DFT results

a-GaZnO (Ga:Zn = 1:5), O atom (bonded to 1 Ga and 2 Zn; 3.18 Å from the defect) at an O vacancy holding one H (charge +1; as H on metal; the missing O was bonded to 1 Ga and 3 Zn; nearest metals Zn at 1.5 Å, Zn at 2.1 Å, Zn at 2.1 Å, Ga at 2.4 Å and Zn at 3.4 Å) / HSE06 on r²SCAN geometries (remark: such values missed their lab check; a learned potential made the glass) / quadrupole coupling C_Q of ¹⁷O: 5.71 MHz